DFT results

[GGA-PBEsol] CoNi4Ag3 in Cmmm: Debye temperature from elastic wave velocities = 353.2 K
[GGA-PBEsol] Ti₂Fe(100) in I4/mmm, tetragonal, 8.9 Å film: density of states N(E) averaged over approximately EF ± 0.2 eV = 1.290 states/eV per atom, spin polarization near the Fermi level = -10.44 %, largest single-site spin moment (m_max) = 1.465 μ_B